Calculated properties

formula  symmetry  case  method  remark  result
Zr-Al compound Zr₂Al  I4/mcm  after r2SCAN structural relaxation  r2SCAN + spin-orbit coupling  -  ballistic conductance per unit area across the (001) plane 0.637 ×10¹⁵ S/m²; ballistic conductance per unit area across the (100) plane 0.494 ×10¹⁵ S/m²; ballistic conductance per unit area across the (110) plane 0.498 ×10¹⁵ S/m²; ballistic conductance per unit area across the (101) plane 0.647 ×10¹⁵ S/m²; ballistic conductance per unit area across the (111) plane 0.620 ×10¹⁵ S/m²
amorphous SiO2 with 4.1 OH per nm²  -  reaction O-H* + Hf(OiPr)4 → O-Hf(OiPr)3* + iPrOH (Hf(OiPr)4 = tetraisopropoxohafnium) at a full inhibitor layer of bis(dimethylamino)dimethylsilane (bound by SiMe2(NMe2)2 + H* → SiC4H12N* + C2H7N; 2.1 per nm²), less one molecule per cell,, 1.45 nm² cell, gas at 10 Pa  transition-state theory on r2SCAN+rVV10  not checked against measurements; an unconfirmed saddle; crowded by its periodic images; one patch of a glass that a learned potential made; the reference layer relaxed to a lower form; the separated products may be too high; the slab has a lower form; with estimated vibrations  log10 of net reaction events per site per second at 150 °C, disregarding competing reactions 4.1; log10 of net reaction events per site per second at 250 °C, disregarding competing reactions 4.0; log10 of net reaction events per site per second at 350 °C, disregarding competing reactions 3.2
gaseous LaMeCl2  -  name: dichloro(methyl)lanthanum  B2GP-PLYP-D3(BJ)//ωB97X-D3(BJ)  not checked against measurements  vertical ionization potential 8.89 eV; adiabatic ionization energy 8.01 eV; vertical electron affinity 1.11 eV; adiabatic EA 1.19 eV; first VDE of the corresponding monoanion 1.28 eV
gaseous Ir(EtCp)(C2H4)⁻  -  doublet, anion of: (ethylcyclopentadienyl)(ethylene)iridium  ωB97X-D3(BJ)  -  distance from the Ir centre to the nearest ligand C atom 2.074 Å; longest Ir(center)–C(ligand) distance 2.273 Å; C2H4-Ir-EtCp angle 167 degrees
a-InGaZnO₄ cooled at a rate of 3 × 10¹² K/s  -  Ga atom (neighbours O at 1.82, 1.84 and 1.96 Å; H at 1.72 and 1.76 Å; nearest metal Zn at 2.89 Å; 1.66 Å from the defect) at an O vacancy holding two H (charge 0; as two H on metals; the missing O was bonded to 2 In, 1 Ga and 1 Zn; nearest metals Ga at 1.7 Å, Zn at 2.0 Å, In at 2.2 Å, In at 2.6 Å and Zn at 3.3 Å)  LAK on r2SCAN geometries  such values missed their lab check; a learned potential made the glass  ⁷¹Ga quadrupole coupling constant (C_Q) -12.1 MHz; asymmetry parameter of the nuclear quadrupole interaction 0.86
a 5-atom Sb cluster on Ru(0001)  -  unreacted with the surface  DFT (PBEsol)  the same calculation in r2SCAN+rVV10 missed its lab check  energy of the heaped or upright form less the flat-lying form 2.96 eV
oxidation by aqueous peracetic acid (PAA) of the Ge–Ge bond in germanium modeled as a GeF₃–GeH₃ cluster  -  3 more waters included explicitly, 1 mol dm⁻³ etchant, oxidation proceeds stepwise  PBE0-D3(BJ)/SMD//B3LYP-D4  this method missed its lab check  Gibbs free energy of the reactant complex relative to the separated reactants at 25 °C 30.2 kJ/mol; G_rel of TS1 (Ge-O formation, Ge-Ge scission, H transfer, T = 25 °C, isolated reactants as zero) 35.3 kJ/mol; Gibbs energy of the first intermediate relative to the separated reactants (with the bond broken and nothing in its place, 25 °C) 23.7 kJ/mol; ΔG(separated reactants → intermediate 2) at 25 °C (bond cleavage with no replacement) 23.5 kJ/mol; Gibbs energy of the third intermediate relative to the separated reactants (with the bond broken and nothing in its place, 25 °C) 23.9 kJ/mol; Gibbs energy of the fourth transition state relative to the separated reactants (Ge-O forms, Ge-O breaks, O-O breaks and H transfer, 25 °C) 77.6 kJ/mol
silicon dangling bond with two Si neighbors and one O neighbor, near the interface between Si(001) and SiO₂  -  1.2 Å into the Si from interface 1, total charge 0, reaction: Si-H + H2O → Si-OH + H2  HSE06 + transition-state theory with a kT/h prefactor  one path at one site in one model; the products have a lower arrangement; not checked against measurements  log10(k_rev/s⁻¹) with zero-point energy correction at 125 °C -0.9; log10(k_rev/s⁻¹) with zero-point energy correction at 400 °C 5.0
aqueous cleavage of the Si-O bond of Si(CH3)3-OSi(OH)3 (a cluster model of a silylated oxide or low-k film) by F⁻  -  associative attack at 1 molar etchant, with 3 more water molecules included explicitly  ωB97M-V/C-PCM//B3LYP-D4  this method missed its lab check  Gibbs free energy of the reactant complex relative to the separated reactants at 25 °C 16.0 kJ/mol; Gibbs free energy of the first transition state (Si-F bond formation) relative to the separated reactants at 25 °C 86.9 kJ/mol; ΔG of the adduct intermediate with respect to the separate reactants at 25 °C 72.9 kJ/mol; ΔG(isolated reactants → transition state 2) for cleavage of the Si–O bond at 25 °C 79.3 kJ/mol; relative Gibbs energy of the post-reaction complex (25 °C, separated reactants as zero) 62.3 kJ/mol
Si  -  vacancy-tellurium pair (V_Si–Te_Si), charge +1, spin 1/2, about Cs symmetry, nucleus: Si with 3 Si at 2.34 Å, with the most spin  DD-PBE0 on HSE06 geometries  the isotropic part lacks core polarization  isotropic hyperfine interaction with the ²⁹Si nucleus -249 MHz; ²⁹Si dipolar hyperfine coupling T (A∥ = a_iso + 2T) -51.6 MHz
[Cr(H₂O)₆]³⁺(aq) + C₃H₄N₂(aq) ⇌ [Cr(C₃H₄N₂)(H₂O)₅]³⁺(aq) + H₂O  -  ligand, in any protonation state: pyrazole  PBE0-D3(BJ)/SMD//B3LYP-D4 with no outer waters  the same calculation in ωB97M-V/SMD missed its lab check; the method's mean absolute error on like measurements is 8.8 log units  log K for binding at 25 °C 5.0
reaction Ni(Me-amd)2* → Ni(Me-amd)* + Me-amd* on Ni-terminated δ-Ni2Si(100) (axes b < a < c) precovered with 6.4 CH3 per nm²  -  1.57 nm² cell, Me-amd: N,N'-dimethylacetamidinate  harmonic transition-state theory on r2SCAN+rVV10//rev-vdW-DF2  the same calculation in rev-vdW-DF2 missed its lab check on clean surfaces' barriers; the surface itself rearranges; the layer rearranges into a higher form than its reference, and a lower one may exist; the barrier may be too high, as the path starts above the reactants' lowest state; the saddle has no imaginary mode on a rigid slab; DFT didn't follow the whole path; the saddle is mainly another motion than the bond's breaking; may be too fast, as any rise to the separated fragments isn't counted  log10 of the rate constant of the forward reaction in s⁻¹ at 200 °C 3.7; log10 of the rate constant of the forward reaction in s⁻¹ at 300 °C 5.2; log10 of the rate constant of the forward reaction in s⁻¹ at 400 °C 6.3